Computed values

According to DFT-r2SCAN, Hf$_{5}$CN$_{4}$ (R-3m, no. 166) has a plasma energy of 7.38 eV, a Fermi velocity v$_{F}$ (rms) of 9.47 ×10⁵ m/s, a λ × ρ$_{0}$ of 8.99 ×10⁻¹⁶ Ω m², a minimum plasma energy ħω_p of 6.86 eV, a highest plasma frequency ω$_{p}$ in any direction of 7.63 eV and a ρλ along the most favorable axis of 8.44 ×10⁻¹⁶ Ω m².

At the DFT-r2SCAN level, intermetallic CaZn$_{3}$ (R-3m, no. 166) shows a plasma energy of 5.24 eV, a Fermi velocity v$_{F}$ (rms) of 7.19 ×10⁵ m/s, a λ × ρ$_{0}$ of 13.8 ×10⁻¹⁶ Ω m², a minimum plasma energy ħω_p of 5.01 eV, a highest plasma frequency ω$_{p}$ in any direction of 5.36 eV and a ρλ along the most favorable axis of 13.4 ×10⁻¹⁶ Ω m².

According to r2SCAN+rVV10, Ag3AuI8 (C2/m) has a plasma energy of 2.67 eV, a Fermi velocity v$_{F}$ (rms) of 3.95 ×10⁵ m/s, a λ × ρ$_{0}$ of 29.0 ×10⁻¹⁶ Ω m², a minimum plasma energy ħω_p of 0.22 eV, a highest plasma frequency ω$_{p}$ in any direction of 3.78 eV and a ρλ along the most favorable axis of 15.7 ×10⁻¹⁶ Ω m².

According to DFT-r2SCAN, La$_{3}$PdSi$_{3}$ (lanthanum palladium silicide) (Imm2, no. 44) has a plasma energy of 1.85 eV, a Fermi velocity v$_{F}$ (rms) of 2.53 ×10⁵ m/s, a λ × ρ$_{0}$ of 41.1 ×10⁻¹⁶ Ω m², a minimum plasma energy ħω_p of 0.83 eV, a highest plasma frequency ω$_{p}$ in any direction of 2.43 eV and a ρλ along the most favorable axis of 26.1 ×10⁻¹⁶ Ω m².